Calculated properties

Sc₁₀Sn₃Te₃ in P6̄2m by r2SCAN → elongation of the equilibrium shape 1, flatness of the equilibrium shape 1.1, share of the equilibrium shape on its main form of face 52 %, mean surface energy of the equilibrium shape 0.92 J/m², formation energy of a 5 nm particle -0.686 eV per atom, sphericity of the equilibrium shape 0.93
LaCO in C2/m by HSE06 with spin-orbit coupling where it matters, over all directions → mean electron effective mass 1.57 electron masses
RbYZnS3 in Cmcm by HSE06 → theoretical least direct gap 3.75 eV
Sr₂₆CaO₂₇ in Fm3̄m by r2SCAN0 → net magnetic moment 0.0 μB per atom